DFT results

When BiTi$_{7}$ (space group I4/mmm) is calculated with r²SCAN+rVV10, the bulk modulus B$_{0}$ is 110 GPa.